* K2Sr2NpO6 (space group C2/m): HSE06 hybrid DFT computed band gap 4.3 eV
* Cs2U3OsO12 (space group R-3m): HSE06 hybrid DFT computed band gap 1.7 eV